DFT results

1. a-Si<sub>3</sub>N<sub>4</sub> surface bearing 4.3 NH<sub>2</sub> groups and 4.3 NH groups per nm², (cyclopentadienyl)tris(dimethylamido)hafnium adsorbed on a full inhibitor layer of butylamine (bound by BuNH2 → C4H11N*; 1.7 per nm²), less one molecule per cell,, 1.16 nm² cell, gas at 10 Pa: transition-state theory on r2SCAN+rVV10 (remark: not checked against measurements; one patch of a glass that a learned potential made; the slab has a lower form; with estimated vibrations) log10 of the equilibrium fractional coverage of the molecular (non-dissociated) precursor state at 250 °C, ignoring its reactions -4.9
2. otherwise H-terminated Si(110), band of the bend of GeH bonded to Ge and two Si (2 modes per cell) at the reacting site after the step SiH4(g) → SiH3* + H* (at two bonded surface atoms (bare Ge and bare Ge)), 1.3 nm² cell: DFT (PBEsol) (remark: the product may have lower forms) harmonic freq. (intensity-weighted avg.) 548 cm⁻¹
3. gaseous Co(SiCl3)(CO)3, name: tricarbonyl(trichlorosilyl)cobalt: ωB97M-V//ωB97X-D3(BJ) relative electronic energy of the triplet (singlet = 0) 0.16 eV
4. W(110) (clean surface), surface W atom (bonded to 10 W, and to O of the adsorbate; 0.1 Å above the adsorbate-free surface's top heavy atom) beside reacted AlMe2(OiPr) (split into C4H10AlO (on W) and CH3 (on W)), coverage 0.88 per nm²: r2SCAN on r2SCAN+rVV10 geometries (remark: other products may be lower) Q<sub>Bader</sub> of W (ground state) 0.29 e, Bader charge on W in the core-hole state, including the charge of the hole -0.30 e
5. CH<sub>3</sub>N* dissociation to CH<sub>3</sub>* + N* on the IrAl(110) surface exposing both Al and Ir: optB88-vdW//rev-vdW-DF2 (remark: the same calculation in rev-vdW-DF2 missed its lab check) activation energy from the adsorbed reactant 1.92 eV
6. pseudomorphic Pt on clean TiC(100): r2SCAN+rVV10 ε = (a<sub>∥</sub> − a<sub>0</sub>)/a<sub>0</sub>, with a<sub>0</sub> from the film's own fcc (100) 10.1 %, biaxial misfit strain relative to bcc (100) at equal atomic volume (tensile positive) -1.9 %
7. wz-Al<sub>0.75</sub>Sc<sub>0.25</sub>N with Zr and compensating vacancies on 6.25% and 2.08% of the cation lattice sites, respectively, stress-free, one quasi-random Al32Sc12Zr3N48 cell, single domain: DFT (PBEsol) (remark: not checked against measurements) piezoelectric stress coefficient e<sub>33</sub> 2.91 C/m2, piezoelectric stress coefficient e<sub>31</sub> -0.71 C/m2, piezoelectric stress coefficient e<sub>15</sub> -0.22 C/m2, effective e<sub>31</sub> of a clamped film -2.60 C/m2
8. InP (F-43m) with Ge on 6.25% of the P sites (1.2×10²¹ cm⁻³), periodic array of neutral dopants, at the undoped r2SCAN+rVV10 lattice, no spin-orbit coupling: LAK on r2SCAN geometries (remark: not checked against measurements) unfolded spectral weight at the Fermi wave vector k<sub>F</sub> 58 %, Ge-derived fraction of the band at the Fermi level E<sub>F</sub> 17 %, band weight on replaced host atom (undoped, at FS) 4.6 %
9. a C dangling bond (backed by three Si) with B in place of the C near the interface of SiO2 on the polar faces of 4H-SiC, 0.9 Å into the 4H-SiC from interface 2, the C face, (000-1), of 4H-SiC against SiO2: hybrid DFT (HSE06) (remark: one site in one model; this method missed its lab check) trap energy E<sub>T</sub> − E<sub>V</sub> for the +1/0 transition, with E<sub>V</sub> of 4H-SiC 0.04 eV, trap energy E<sub>T</sub> − E<sub>V</sub> for the 0/-1 transition, with E<sub>V</sub> of 4H-SiC 2.31 eV
10. gas-phase dissociative electron attachment e⁻ + nPrSH → CH3CH2CHSH + H⁻, parent molecule: 1-propanethiol: B2GP-PLYP-D3(BJ)//ωB97X-D3(BJ) (remark: not checked against measurements) 0 K thermochemical threshold energy 3.38 eV
11. methylated a-SiO<sub>2</sub> slab modeling SiOCH, bearing 2.8 Si-CH<sub>3</sub> groups and 1.4 OH groups per nm², dicarbonyl(cyclopentadienyl)(ethyl)ruthenium adsorbed, 1.45 nm² cell: transition-state theory on optB88-vdW//r2SCAN+rVV10 (remark: not checked against measurements; one patch of a glass that a learned potential made; the slab may have a lower form) k<sub>B</sub> T² d ln k<sub>des</sub>/dT for molecular desorption at 250 °C 0.87 eV, log10 of the molecular desorption rate constant in s⁻¹ at 150 °C 8.0, log10 of the molecular desorption rate constant in s⁻¹ at 250 °C 10.0, log10 of the molecular desorption rate constant in s⁻¹ at 350 °C 11.3, log10 of the molecular desorption rate constant in s⁻¹ at 450 °C 12.2
12. GaP (#216), Be solute atom at an Ga lattice site, coherent TB on (111),, a rotation twin, charge -1: PBEsol on rescaled r2SCAN geometries (VASP) (remark: not checked against measurements; uncertain by about 0.005 eV from the potential step across the fault) dopant segregation energy at the site closest to the fault plane, taken from the side of the polar fault with the lower dopant energy, negative values meaning segregation is favored 0.035 eV, minimum segregation energy over sites near the planar fault, for the side of the polar fault on which the defect has the lower energy, negative if bound to the fault 0.001 eV
13. gaseous COI2, name: diiodooxocarbon: binary-encounter-Bethe (BEB) theory on Hartree-Fock orbitals with an ωB97M-V threshold (remark: not checked against measurements) total electron-impact ionization cross section Q<sub>ion</sub>(70 eV) 12.3 Å², total electron-impact ionization cross section Q<sub>ion</sub>(100 eV) 11.6 Å², total electron-impact ionization cross section Q<sub>ion</sub>(200 eV) 8.78 Å², total electron-impact ionization cross section Q<sub>ion</sub>(500 eV) 5.00 Å², total electron-impact ionization cross section Q<sub>ion</sub>(1000 eV) 2.99 Å²
14. non-crystalline In–Ga–Zn oxide with [In]:[Ga]:[Zn] = 1:3:6, Zn atom (bonded to 4 O at 1.90 to 2.03 Å), defect-free, quenched sample 1: HSE06 on r2SCAN geometries (remark: such values missed their lab check; a learned potential made the glass) ⁶⁷Zn quadrupolar coupling constant C_Q -13.0 MHz
15. reduced-density amorphous InGaZnO<sub>4</sub> (ρ = 5.53 g cm⁻³), O atom (bonded to 1 In, 1 Ga and 2 Zn; 2.68 Å from the defect) at interstitial H (charge -1; as a hydroxyl; nearest metals In at 2.5 Å, Ga at 2.6 Å, In at 2.8 Å, In at 2.8 Å and Zn at 2.9 Å): DFT (r2SCAN) (remark: not checked against measurements; a learned potential made the glass; it may ionize in a larger cell; metals trap two of the electrons, and in HSE06 such forms are almost never as stable as charge +1; without the cell's charged background, about 0.2 eV higher per unit of positive charge; with the core hole its sign may differ) initial-state ΔBE(O 1s) vs. the O mean in the defect-free film -0.18 eV, initial-state O 1s core-level binding energy shift relative to the same atom in the defect-free structure -0.27 eV
16. reaction cyclo[C(CH3)(NCH3)N(CH3)Si]* → SiN(C(CH3)(NCH3))(CH3)* on Ru(10-11): harmonic transition-state theory on rev-vdW-DF2 (remark: this method missed its lab check on barriers; a pose with a barely broken bond is lower; DFT didn't follow the whole path) lg(k<sub>fwd</sub>/s⁻¹) at 200 °C 6.7, lg(k<sub>fwd</sub>/s⁻¹) at 300 °C 7.7, lg(k<sub>fwd</sub>/s⁻¹) at 400 °C 8.4
17. a free-standing (110) film of 8 cation layers cut from monoclinic (P21/c) HfO2, with 1 × (O replaced by 2 Cl) on each face per 38 Å² cell: one-shot HSE06 on r2SCAN+rVV10 orbitals and geometries (remark: not checked against measurements) surface energy (mean of both faces, relative to the crystal and free HCl and H2O at 0 K) 0.6 J/m^2, energy with respect to the bulk monoclinic (P21/c) phase and isolated HCl and H<sub>2</sub>O molecules at 0 K 181.9 meV per cation, energy of the exchange reaction between the bare film and HCl, evolving H<sub>2</sub>O, per O replaced by 2 Cl (negative if exothermic) -2.128 eV, ΔIP vs. bare film (bulk VBM reference, mean of both surfaces) 2.66 eV
18. surface step cyclo[CH(SiI<sub>3</sub>)CHCHCHCH]* → (Cp)* + SiI<sub>3</sub>* on the Si-terminated C54-TiSi<sub>2</sub>(111) surface: r2SCAN+rVV10//rev-vdW-DF2 (remark: not checked against measurements; the surface itself rearranges) ΔE<sub>r</sub> (each adsorbed species calculated separately) -0.85 eV
19. In-Ga-O in the amorphous phase (In:Ga at. ratio 1:1), O atom (bonded to 1 In and 2 Ga; 3.48 Å from the defect) at interstitial H (charge +1; as a hydroxyl; nearest metals In at 2.6 Å, In at 2.7 Å, Ga at 2.8 Å, In at 2.8 Å and Ga at 2.9 Å): LAK on r2SCAN geometries (remark: such values missed their lab check; a learned potential made the glass) ¹⁷O quadrupole coupling C_Q (eQV_zz/h) 5.70 MHz
20. clean Cu<sub>2</sub>O(111) surface, ordered monolayer of the carboxylic acid C7H6O2 (R-COOH → RCOO* + H*, R = phenyl, H* on a surface anion), 4.84 molecules per nm², 3 per cell: optB88-vdW on rev-vdW-DF2 geometries (remark: this kind of calculation missed its lab check; such changes were mostly too negative; a non-stoichiometric surface may be more stable; not every molecule is bonded to the surface; protons moved, so the layer isn't quite the equation's product; includes a rearrangement of the surface) WF shift vs. uncoated substrate (flat-band vacuum-level step) -1.71 eV
21. gas-phase reaction SbH2 → SbH + H: a collision-limit estimate on ωB97M(2)//PBE0-D3(BJ) (remark: not checked against measurements) log10 of the upper-bound first-order rate constant (s⁻¹) in the high-pressure limit at 200 °C -13.2, log10 of the upper-bound first-order rate constant (s⁻¹) in the high-pressure limit at 300 °C -8.2, log10 of the upper-bound first-order rate constant (s⁻¹) in the high-pressure limit at 400 °C -4.6
22. single Cu adatom at a B-type step on Cu(111) with Sn in every other edge site: transition-state theory on PBEsol with r2SCAN+rVV10's prefactor (remark: the same calculation in r2SCAN+rVV10 missed its lab check on barriers; the adatom is metastable, as it's lower once it enters or rearranges the surface; the added element's arrangement is assumed; only a scale, as the barrier is under 3 kT) terrace diffusion hop rate per path at 25 °C 1.1e+11 s⁻¹, terrace diffusion hop rate per path at 100 °C 2e+11 s⁻¹, terrace diffusion hop rate per path at 250 °C 3.8e+11 s⁻¹, terrace diffusion hop rate per path at 400 °C 5.6e+11 s⁻¹
23. unsupported 7-cation-layer ZrO<sub>2</sub> (100) slab cleaved from the monoclinic P21/c phase, bare: HSE06 on r2SCAN+rVV10 geometries (remark: not checked against measurements; the k-mesh can miss a band edge) E<sub>EA</sub> from the bulk CB edge on the high-vacuum-level side of the film 3.29 eV, electron affinity E<sub>vac</sub> − E<sub>C</sub> (bulk E<sub>C</sub>, lower of the two faces' vacuum levels) 2.98 eV
24. gas-phase reaction Al(Me-amd)Cl2 → Al(CH3)Cl2 + CH3NCNCH3, Me-amd: N,N'-dimethylacetamidinate: r2SCAN+rVV10//PBE0-D3(BJ) (remark: the same calculation in ωB97M-V missed its lab check on main-group barriers; the saddle lies below the separated products; a bond opens before this saddle, over an unknown barrier) activation enthalpy ΔH‡ at 298 K, one step 235.3 kJ mol⁻¹
25. surface reaction BHF_ads → BH_ads + F_ads on single-crystal Mo(321): rev-vdW-DF2 (remark: not checked against measurements) ΔE<sub>r</sub> (each adsorbed species calculated separately) -0.82 eV
26. wurtzite Al<sub>0.67</sub>Sc<sub>0.33</sub>N(0001) film sandwiched between two Pt(111) electrodes under short-circuit boundary conditions, 8 cation planes thick, ordered alloy with zigzag chains of the rarer cation, at +2% biaxial strain, fcc Pt strained to fit the film, abrupt single-domain model: spin-polarized r2SCAN+rVV10 on geometries relaxed without spin (remark: the same calculation in r2SCAN+rVV10 missed its lab check; includes any change in the interface's bonding) change in electron Schottky barrier height on polarization reversal (P away from minus toward the electrode) -0.10 eV
27. 2H-MoS2 (P63/mmc), O on S's site next to interstitial H, 2H polytype, at the measured lattice, charge +1, atom: Mo with 1 O at 2.17 Å and 5 S at 2.39 to 2.40 Å, 2.2 Å from the defect: DFT (r2SCAN) QTAIM atomic charge of Mo in the ground state 1.33 e, Bader charge difference Δq of Mo (defective minus pristine crystal) 0.07 e
28. amorphous Al<sub>2</sub>O<sub>3</sub> surface with an OH density of 7.2 nm⁻², H2 adsorbed on a full inhibitor layer of benzenethiol (bound by PhSH + OH* → C6H5S* + H2O; 2.7 per nm²), 1.11 nm² cell: optB88-vdW//r2SCAN+rVV10 (remark: r2SCAN+rVV10 missed its lab check on layers' densities and losses; includes a surface proton's move; one patch of a glass that a learned potential made; the reference surface relaxed to a lower form; the slab has a lower form) molecular adsorption energy (negative if bound) -0.10 eV
29. free-standing (011) slab of polar orthorhombic (Pca21) Hf<sub>0.5</sub>Zr<sub>0.5</sub>O<sub>2</sub> with 8 cation layers, polar axis c, Hf and Zr in alternate planes, with 5 H2O taken up on each face per 37 Å² cell: r2SCAN+rVV10 (remark: not checked against measurements) d<sub>avg</sub>(OH–cation) for 3-fold coordination at the positive polar surface 2.24 Å, average QTAIM charge of OH with 3 cation neighbors at the surface with positive polarization charge -0.69 e, mean Bader charge of H2O bound to no cations (at the polarization's positive face) -0.01 e, average cation–H<sub>2</sub>O bond length for 1-fold coordinated H<sub>2</sub>O on the positive polar surface 2.28 Å, average Bader charge q<sub>B</sub> of H<sub>2</sub>O attached to 1 cation on the positively polarised face -0.01 e
30. GaN, Ni<sub>i</sub>, net spin 2 μB at charge +2 and 1 μB at charge +1: DD-r2SCAN + one-dimensional multiphonon theory with HSE06 coupling (remark: one vibration describes it poorly; depends on where the coupling is taken; such values missed their lab check badly, and real capture can be far faster) direct non-radiative multiphonon capture cross-section for holes at 300 K, defect initially in charge state +1 3e-17 cm²
31. gas-phase reaction Ta((CH3)3CN)(N(CH3)2)3 → Ta(CH3C(CH3)N)(N(CH3)2)3 + CH3: r2SCAN-D4//PBE0-D3(BJ) (remark: not checked against measurements) enthalpy change for the reaction at 298 K 266.7 kJ mol⁻¹
32. gas-phase dissociation SiCl4(NHMe2) → SiCl4 + HNMe2: B2GP-PLYP-D3(BJ)//ωB97X-D3(BJ) (remark: not checked against measurements) bond strength (BDE, 0 K) 0.18 eV